compound  space group  system  theory  remark  result
Y2Pd2In  P4/mbm  r2SCAN-optimized geometry  PBEsol  -  vF (Fermi-surface average) 4.84 ×10⁵ m/s
amorphous ternary oxide containing indium and zinc in a mole ratio of 1 to 1  -  O atom (bonded to 3 In and 1 Zn at 1.93 to 2.50 Å), non-defective cell, melt-quench realization 2  r²SCAN  such values missed their lab check; a learned potential made the glass  C_Q (e²qQ/h) of ¹⁷O 2.75 MHz; electric-field-gradient (EFG) asymmetry η 0.49
Pca2₁ Hf0.5Zr0.5O2 with 6.25% Y on cation sites, compensated by vacancies on 1.56% of O sites  -  uniform switching with polar-spacer interchange, (111) film, ε_biax = +1%, one quasirandom Hf15Zr15Y2O63 cell  r²SCAN  not checked against measurements  ferroelectric switching barrier 39.4 meV per formula unit; relative energy of the reversed state (initial state = 0, dopants not redistributed) 12.1 meV per formula unit; spontaneous polarisation along c, taken as half the switched charge 44.0 μC cm⁻²
Si-substituted Pbca HfO2 (antipolar orthorhombic), Si/(all cations) = 6.25%  -  on a (111) polar-phase template at +2% epitaxial strain, in its own energetically favored orientation, one Hf30Si2O64 quasirandom configuration  r²SCAN+rVV10  -  Q_Bader(Si), mean 3.27 e; Q_Bader(Hf), mean 2.73 e; Q_Bader(O), mean -1.38 e
Li + Os system (two neutral atoms in free space)  -  ΔE = E_pair − ΣE_atom, lowest electronic state identified  scalar-relativistic r²SCAN  not checked against measurements  interaction potential at an internuclear distance of 0.4 Å 710.1 eV; interaction potential at an internuclear distance of 0.45 Å 508.1 eV; interaction potential at an internuclear distance of 0.5 Å 370.2 eV; interaction potential at an internuclear distance of 0.6 Å 206.8 eV
amorphous InGaZnO4  -  O atom (bonded to 2 In, 1 Ga and 1 Zn; 2.82 Å from the defect) at interstitial H (charge -1; as a hydroxyl; nearest metals Zn at 2.2 Å, Zn at 2.3 Å, Ga at 2.4 Å, In at 2.7 Å and In at 3.0 Å)  r²SCAN  not checked against measurements; a learned potential made the glass; it may ionize in a larger cell; metals trap two of the electrons, and in HSE06 such forms are almost never as stable as charge +1; includes a lasting rearrangement of the glass; without the cell's charged background, about 0.2 eV higher per unit of positive charge; with the core hole its sign may differ  O 1s binding energy shift in the initial-state approximation, relative to the O mean in the pristine film 0.46 eV; initial-state O 1s core-level shift (CLS) from the same atom's binding energy in the pristine structure 0.16 eV
bilayer of a-HfO2 on top of a-InGa3Zn2O8  -  model's 2 O atoms bonded to two Ga, one Hf and one In in the amorphous InGa3Zn2O8 in a stack  PBEsol on HSE06 geometries  atoms' shifts narrowly missed their lab check; one small model of the interface  mean initial-state O 1s core-level shift (CLS), referenced to the average BE inside the a-InGa3Zn2O8 0.15 eV; min ΔEB(O 1s, initial state) relative to the amorphous InGa3Zn2O8 interior mean -0.07 eV; max. initial-state O 1s BE shift (vs. mean BE inside the a-InGa3Zn2O8) 0.37 eV
zinc blende BN  -  Ti_{i} diffusion, path: the lowest for long-range travel, charge +2  r²SCAN  a rival form or path lies close; not checked against measurements  lowest principal value of the migration dipole tensor, P_saddle − ⟨P_ground⟩ with the ground state averaged over its orientations (positive when it dilates the lattice) -14.7 eV; ΔP2 (ΔP1 ≤ ΔP2 ≤ ΔP3), principal values of the saddle-point elastic dipole minus the orientation-averaged ground-state dipole, positive = expansive 2.8 eV; largest principal value of the saddle-point elastic dipole tensor relative to the orientationally averaged ground-state dipole tensor (positive for lattice expansion) 13.8 eV
free-standing (112) slab of tetragonal (P42/nmc) HfO2 with 8 cation layers  -  Miller indices referred to a 3.6 × 3.6 × 5.2 Å cell, 3 NH3 adsorbed per 36 Å² surface cell on each side  one-shot HSE06 on r²SCAN+rVV10 orbitals and geometries  not checked against measurements  energy of the uncleaved crystal above the bulk monoclinic phase (space group P21/c) 155.5 meV per cation
Si3Ge:Te (P-4m2, 4.17% of Si sites, [Te] = 1.5×10²¹ cm⁻³)  -  ordered alloy, periodic array of neutral dopants, site beside 2 Si and 2 Ge, at the undoped r2SCAN lattice, site symmetry mm2, no spin-orbit coupling  TASK on r²SCAN geometries  the same calculation in HSE06 missed its lab check; another form is close in energy, and other methods may prefer it  conductivity effective mass along c (pristine host, rigid-band model, same electron density) 0.516 m_e; optical effective mass normal to c of the undoped host at the same electron density in the rigid-band approximation 0.430 m_e
gaseous Cu(NH3)⁻  -  singlet, anion of: amminecopper  ωB97X-D3(BJ)  the ion is at best metastable  vibrational zero-point energy 0.962 eV; lowest normal-mode frequency (harmonic) 127 1/cm; harmonic wavenumber of the highest-frequency mode 3579 1/cm
[Pd(NH2OH)2(H2O)2]²⁺ complex in water  -  square planar, singlet, ligand bound by 2 amine N, protonated at O on N ×2; ligand, in any protonation state: hydroxylamine  B3LYP-D4/C-PCM with 12 explicit outer waters  -  mean Pd–N_amine distance 2.021 Å; mean Pd–O(aqua) distance 2.095 Å; count of donated hydrogen bonds to outer-sphere water 8; number of H-bonds accepted by the solute from the outer waters 2
reaction Hf(N(CH3)2)2(NH2)* → Hf(HN(CH3)2)(N(CH3)2)(NH)* on Hf/N-terminated HfN(100)  -  -  harmonic transition-state theory on rev-vdW-DF2  this method missed its lab check on barriers; the program warned about an electronic state  log₁₀ of the forward rate constant kf (s⁻¹) at 200 °C 3.6; log₁₀ of the forward rate constant kf (s⁻¹) at 300 °C 5.5; log₁₀ of the forward rate constant kf (s⁻¹) at 400 °C 6.9; log10 of the reverse rate coefficient in s⁻¹ at 300 °C 8.4
regular Si-Si bond with added F near the interface of nitrided SiO2 on Si(001)  -  1.2 Å from interface 1 on the Si side  HSE06  one site in one model  net magnetic moment (spin only) in charge state -1 0.00 μB; closest-neighbor bond length of the F atom, to Si, charge state -1 1.622 Å; net atomic charge on the F atom from IAO population analysis, charge state -1 -0.55 e
gas-phase dissociation (CH2SiCl2)2 → C2H4Cl3Si2 (SMILES Cl[Si]1C[Si](Cl)(Cl)C1) + Cl  -  parent molecule: 1,1,3,3-tetrachloro-1,3-disilacyclobutane  ωB97M-V//ωB97X-D3(BJ)  not checked against measurements  BDE(0 K) 4.81 eV
cleavage of chlorine from surface-bound TaCl4, with TaCl3 and Cl both staying adsorbed, on TaSi2(10-12) terminated by silicon  -  -  r²SCAN+rVV10//rev-vdW-DF2  the same calculation in rev-vdW-DF2 missed its lab check  energy barrier for the surface reaction from the adsorbed initial state 0.01 eV
α-cristobalite SiO2(101) with a single-silanol density of 4.9 nm⁻²  -  band of the O-H stretch of hydrogen-bonded OH bonded to Si (the lower in wavenumber of 2 such; one mode per cell) at the reacting site after the step O-H* + Hf(OMe)4 → O-Hf(OMe)3* + MeOH, lateral cell size 1.6 nm²  PBEsol  such values missed their lab check in r2SCAN+rVV10; the product may have lower forms  wave number (harmonic) 3019 1/cm
gaseous CH2Cl2  -  name: dichloromethane  binary-encounter-Bethe (BEB) theory on Hartree-Fock orbitals with an ωB97M-V threshold  not checked against measurements  electron-impact TICS at 12 eV 0.142 Å²; electron-impact TICS at 15 eV 1.17 Å²; electron-impact TICS at 20 eV 3.17 Å²; electron-impact TICS at 30 eV 6.06 Å²; electron-impact TICS at 50 eV 8.44 Å²; electron-impact TICS at 70 eV 8.90 Å²
SiCl2F2/CoSi(100) with mixed Co/Si termination  -  -  optB88-vdW//rev-vdW-DF2  the same calculation in rev-vdW-DF2 missed its lab check on binding energies; an adsorbed state has a lower form, perhaps behind a barrier  harmonic-oscillator adsorption free energy at 10 Pa, 200 °C 0.66 eV; harmonic-oscillator adsorption free energy at 10 Pa, 300 °C 0.90 eV; harmonic-oscillator adsorption free energy at 10 Pa, 400 °C 1.14 eV
clean TiN(100) slab  -  surface Ti atom (bonded to 5 N, and to O of the adsorbate; level with the adsorbate-free surface's top heavy atom; one of 2 alike) beside reacted HCOOH (split into CHO2 (on Ti) and H (on N)), adsorbed at a surface density of 0.86 × 10¹⁴ per cm²  PBEsol ΔSCF on r²SCAN+rVV10 geometries  its lab check passed, but had no case like this; its calibration, in a metal, may not carry over; other products may be lower  BE(Ti 2p3/2) relative to the Fermi edge with single-line experimental calibration 454.96 eV
CHCHCC* on Cu(111)  -  -  rev-vdW-DF2  this method missed its lab check  formation energy relative to CH4(g) and H2(g) 6.82 eV
reaction of the SiO2 model cluster Si(OH)3-OSi(OH)3 with HF2⁻ and NH4⁺ in water that breaks the Si–O bond  -  associative mechanism, 3 additional explicit waters, preformed etchant complex at 1 mol/L  ωB97M-V/SMD//B3LYP-D4  this method missed its lab check  gas-phase electronic energy term in the Gibbs free energy barrier ΔG‡ at 25 °C 28.2 kJ mol⁻¹; continuum solvation component of the Gibbs free energy barrier at 25 °C -6.2 kJ mol⁻¹; zero-point correction to the Gibbs free energy barrier at 25 °C 10.9 kJ mol⁻¹; thermal enthalpy correction to ΔG‡ (excluding ZPE) at 25 °C -3.4 kJ mol⁻¹; contribution of the entropy of activation to ΔG‡ at 25 °C (−TΔS‡) 7.1 kJ mol⁻¹
interstitial O2 in a-InGaZnO with In:Ga:Zn = 2:1:3  -  site next to a void, relaxing at q = 0 to triplet O2 with no O–metal bonds  HSE06  a learned potential made the glass; not checked against measurements, and a related check on crystals missed; one site in one model  transition level (0/-2) below Ec 0.37 eV; acceptor level (0/-1) below Ec 0.17 eV; double acceptor level (-1/-2) below Ec 0.57 eV
Si32C16O48H32 model of organosilicate glass (SiCOH) in which one bridge in four is CH2  -  one HCl molecule, at one supercell's bottleneck, with a closest H–O contact of 1.93 Å and its centre 1.45 Å from the nearest atom of the empty host  r²SCAN on r²SCAN+rVV10 geometries  not checked against measurements; the glass is a bond-switching model; what the saddle joins is unconfirmed; a lower path may be missing; the top is approximate, as no saddle converged  energy barrier for permeation from the gas phase to the highest saddle point on the most favourable path through the glass 0.73 eV; overall diffusion barrier along the optimal minimum-energy path (MEP) through the glass, referenced to the lowest-energy site 1.05 eV
Ir  Fm-3m  self-supporting film (orientation (111), thickness 1.78 nm), 8 layers of atoms, upper face decorated with ordered hydrogen adatoms (7.8 nm⁻²), J ∥ [1-21], T = 300 K  PBEsol + non-self-consistent spin-orbit coupling on rescaled r²SCAN geometries  not checked against measurements  G_ball/W (ΔEF = -0.2 eV) 32.9 G₀/nm; G_ball/W (ΔEF = -0.1 eV) 32.3 G₀/nm; G_ball/W (ΔEF = +0.1 eV) 31.0 G₀/nm; G_ball/W (ΔEF = +0.2 eV) 30.7 G₀/nm
Al(CH3)2Cl2* → Al(CH3)Cl2* + CH3* on Al/Rh-terminated RhAl(110)  -  -  harmonic transition-state theory on optB88-vdW//rev-vdW-DF2  the same calculation in rev-vdW-DF2 missed its lab check on barriers  log₁₀ of the forward rate constant kf (s⁻¹) at 200 °C 8.7; log₁₀ of the forward rate constant kf (s⁻¹) at 300 °C 9.2; log₁₀ of the forward rate constant kf (s⁻¹) at 400 °C 9.6; log10 kb (s⁻¹ per site, unit coverages) at 300 °C 6.5
HBr-adsorbed bixbyite In2O3(111) (3.4 HBr/nm², initially bare)  -  reaction HBr(g) → HBr(surface, split or whole), lateral cell area of 1.78 nm²  HSE06//r²SCAN+rVV10  not checked against measurements  integral reaction energy at this coverage, averaged from zero coverage -1.96 eV; mean reaction energy between 1.7 nm⁻² and this coverage -1.39 eV
anatase TiO2/SnO2 (001) superlattice  -  2 and 2 cation planes in turn, stress-free, space group Pmma, the ideal anatase cell's axes a ≤ b  PBEsol  not checked against measurements  a-axis lattice constant 3.828 Å; lattice constant b 3.907 Å; c-axis lattice constant 10.090 Å; formula-unit volume 37.73 Å3
formation of Ta((CH3)3CNH)(N(CH3)2)3(OH) from Ta((CH3)3CN)(N(CH3)2)3 and H2O in the gas phase  -  -  r²SCAN-D4//ωB97X-D3(BJ)  not checked against measurements  activation enthalpy ΔH‡ at 298 K for the singlet pathway from isolated reactants -3.9 kJ mol⁻¹
an isolated pair of neutral Se and Ba atoms  -  lowest electronic state found  scalar-relativistic r²SCAN  -  energy of the next electron configuration found above the lowest at 1.2 Å separation 0.14 eV; energy of the next electron configuration found above the lowest at 1.3 Å separation 0.41 eV; energy of the next electron configuration found above the lowest at 1.4 Å separation 0.56 eV; energy of the next electron configuration found above the lowest at 1.5 Å separation 0.02 eV; energy of the next electron configuration found above the lowest at 1.6 Å separation 0.28 eV; energy of the next electron configuration found above the lowest at 1.8 Å separation 0.64 eV
gas-phase dissociative electron attachment e⁻ + ZnEt(OtBu) → Zn(OtBu) + C2H5⁻  -  -  ωB97M-V//ωB97X-D3(BJ)  not checked against measurements  Eth (thermochemical, 0 K) 3.23 eV
product complex of the gas-phase silylation Rh(C2H4)2Cp + SiH4 → Rh(C2H4)2(SiH3) + CpH  -  in the singlet electronic state  PW6B95-D3(BJ)//ωB97X-D3(BJ)  not checked against measurements  H(298 K) − ΣH(free reactants, 298 K) 11.6 kJ mol⁻¹